{"compound": "β-Si3N4(0001) (NH2: 6.0 nm⁻², NH: 6.0 nm⁻²)", "system": "band of the symmetric N-H stretch of hydrogen-bonded NH2 bonded to Si (one mode per cell) at the reacting site after the step N-H* + Ru(EtCp)(dmpd) → N-Ru(EtCp)* + Hdmpd (dmpd = 2,4-dimethylpentadienyl), in-plane cell area of 1.5 nm²", "method": "DFT (PBEsol)", "remark": "such values missed their lab check in r2SCAN+rVV10; the product may have lower forms", "harmonic wavenumber [cm-1]": 3289}
{"compound": "amorphous HfO2 slab bearing 6.7 OH per square nanometer of surface", "system": "band of the bend of OH bonded to Hf (one mode per cell) at the reacting site before the step O-H* + MoO2Cl2 → O-MoO2Cl* + HCl, in-plane cell area of 1.2 nm²", "method": "DFT (PBEsol)", "remark": "such values missed their lab check in r2SCAN+rVV10; one small patch, and a learned potential made the glass", "harmonic wavenumber [cm-1]": 833}
{"compound": "SiO2(101) (α-cristobalite, 4.9 single silanols/nm²)", "system": "band of the rock of CH3 bonded to N (mixed with the antisymmetric deformation of CH3 bonded to N; the highest in wavenumber of 3 such; 3 modes per cell) at the reacting site after the step La-O-H* + Hf(NMe2)4 → La-O-Hf(NMe2)3* + HNMe2 (earlier: LaCp3 binds at O-H and loses Cp as CpH, then H2O replaces the grafted group's Cp with OH, releasing CpH (twice)), in-plane cell area of 1.6 nm²", "method": "DFT (PBEsol)", "remark": "such values missed their lab check in r2SCAN+rVV10; another conformer than in r2SCAN+rVV10; other bonds also changed, which the equation doesn't show; the product may have lower forms", "harmonic wavenumber (intensity-weighted mean) [cm-1]": 1227}
{"compound": "amorphous Al2O3 slab bearing 7.2 OH per square nanometer of surface", "system": "band of the Al-O stretch of OH bonded to Al (mixed with the bend of OH bonded to Al; the 2nd highest in wavenumber of 3 such; one mode per cell), in-plane cell area of 1.1 nm²", "method": "rev-vdW-DF2", "remark": "such values missed their lab check in r2SCAN+rVV10; one small patch, and a learned potential made the glass", "harmonic wavenumber [cm-1]": 769}
{"compound": "GaN", "system": "N-on-Ga antisite defect (NGa), charge +3, Cs symmetry, local vibrational mode: the 2nd highest of 6", "method": "HSE06 at r2SCAN's lattice", "harmonic wavenumber [cm-1]": 973}
{"compound": "otherwise H-terminated Si(111)", "system": "band of the antisymmetric Si-Cl stretch of Cl bonded to Si (one mode per cell) at the reacting site after the step SiHCl3(g) → SiHCl2* + Cl* (at two neighbouring top atoms (bare Si and bare Si)), in-plane cell area of 1.2 nm²", "method": "rev-vdW-DF2", "remark": "the product may have lower forms", "harmonic wavenumber [cm-1]": 542}
{"compound": "adsorbate-free Mo(110)", "system": "band of the twist of CH2 bonded to C and three Mo (mixed with the antisymmetric deformation of CH3 bonded to C; rock of CH3 bonded to C; one mode per cell) at the reacting site before the step Et* → CH2=CH2* + H* (earlier: Et is adsorbed alone), in-plane cell area of 1.1 nm²", "method": "r2SCAN+rVV10", "remark": "such values missed their lab check in r2SCAN+rVV10", "harmonic wavenumber [cm-1]": 1167, "harmonic wavenumber with D in place of H [cm-1]": 897}
{"compound": "bare Ru(0001)", "system": "band of the symmetric N-C stretch of CH3 bonded to N (4 modes per cell) at the reacting site after the step Ti(NMe2)4 → Ti(NMe2)3* + NMe2*, 1.0 nm² cell", "method": "DFT (PBEsol)", "remark": "such values missed their lab check in r2SCAN+rVV10; the product may have lower forms", "harmonic wavenumber (intensity-weighted mean) [cm-1]": 946}